First-principles data

rhombohedral W₅Ti₂ [R3̄m, No. 166] by r²SCAN → bulk modulus K 248 GPa